DFT results

monoclinic HfO2 (P21/c), N on O's site next to Nb on Hf's site, charge -1, spin 1/2, on the O site with 4 Hf at a mean 2.20 Å, about C1 symmetry, nucleus: Nb with 6 O at 2.05 to 2.26 Å and 1 N at 2.12 Å, part of the defect and with the most spin | r2SCAN on HSE06 geometries (remark: transition-metal guests' couplings missed their lab check; much of the isotropic part may be the PAW potential's error; the PAW potential put a test molecule's isotropic part far off; the orbital term is left out, and may be large; in a test radical the isotropic part was over 25% off the all-electron value) | A_iso(⁹³Nb) -278 MHz
CuAu-I ordered InGaAs2, Ni-for-Ga substitution (Ni(Ga)), chemically ordered alloy, most stable configuration at every charge state | DFT (r2SCAN) (remark: not checked against measurements) | relaxation volume ΔV_rel of the -1 charge state, Fermi energy at the valence band edge -7.5 Å^3 | relaxation volume of the defect with charge -1, electron chemical potential at the CBM -22.9 Å^3 | gradient of formation energy against tensile biaxial strain, (001) plane, charge -1, p-type limit (EF at VBM) 36 meV/% | min. dE_f/dε over orientations (uniaxial stress ∥ [100], tetragonal cell, tensile ε > 0, q = -1, EF = E_VBM) -7 meV/% | formation energy change per unit tensile strain under uniaxial stress along [100] (tetragonal axes), highest value over orientations, q = -1, EF at the valence band maximum 42 meV/%